Computed values

α-quartz silicon(IV) oxide [P3$_2$21], aluminum-copper pair ($\mathrm{Al_{Si}}$–$\mathrm{Cu_{i}}$), charge +1, spin 1/2, about C1 symmetry, nucleus: O with 1 Si at 1.64 Å, 1 Al at 1.81 Å and 1 Cu at 1.86 Å, 1.86 Å from the atom with the most spin | DD-PBE0 on HSE06 geometries | ¹⁷O isotropic hyperfine coupling constant -32.6 MHz | oxygen-17 anisotropic hyperfine constant b, defined by A∥ = a + 2b -10.4 MHz | ¹⁷O nuclear quadrupole coupling e²Qq/h 4.53 MHz | Voronoi spin population of the atom 0.051 electrons
m-hafnium(IV) oxide, aluminum-fluorine pair ($\mathrm{Al_{Hf}}$–$\mathrm{F_{i}}$), charge -1, spin 1/2, about C1 symmetry, nucleus: O with 1 O at 2.07 Å, 3 Hf at 2.19 to 2.24 Å and 1 F at 2.36 Å, part of the defect and with the most spin | DFT-HSE06 (remark: this charge is never the stable one) | ¹⁷O isotropic hyperfine coupling constant -56.2 MHz | oxygen-17 anisotropic hyperfine constant b, defined by A∥ = a + 2b -99.0 MHz | ¹⁷O nuclear quadrupole coupling e²Qq/h -9.32 MHz | quadrupole asymmetry parameter 0.16 | Voronoi spin population of the atom 0.618 electrons | atomic s spin population ρ$_s$ (PAW sphere) 0.011 electrons
sapphire (aluminum(III) oxide), carbon-vacancy pair ($\mathrm{C_{Al}}$–$\mathrm{V_{O}}$), charge 0, spin 1/2, about C1 symmetry, nucleus: O with 1 C at 1.47 Å and 3 Al at 1.94 to 2.13 Å, 1.47 Å from the atom with the most spin | r²SCAN on HSE06 geometries (remark: this charge is never the stable one; in a test radical the isotropic part was over 25% off the all-electron value) | ¹⁷O isotropic hyperfine coupling constant -17.6 MHz | oxygen-17 anisotropic hyperfine constant b, defined by A∥ = a + 2b -7.71 MHz